Computed values

compound; case; theory; remark; band velocity relative to the undoped band's (corrected for the array's band folding, at the Fermi surface); spectral weight kept by the unfolded band (at the Fermi surface) [%]; share of the band on Mg (at the Fermi surface) [%]; share of the band on the replaced atom before doping (at the Fermi surface) [%]
GaAs (F-43m) with Mg on 6.25% of the Ga sites (1.4×10²¹ cm⁻³); periodic array of neutral dopants, at the undoped r2SCAN lattice, no spin-orbit coupling; LAK on r²SCAN geometries; not checked against measurements; 0.92; 88; 1.2; 1.8